First-principles data

Within MACE-MPA-0 (machine-learned potential), GaBPSb (P3m1) is found to have a lowest ω_opt(Γ) (< 0 if imaginary) of 82.91 1/cm.
Nb₂AlC MAX phase was studied in PBE, where its average DOS within approximately ±0.2 eV of the Fermi level equals 0.410 states/eV per atom.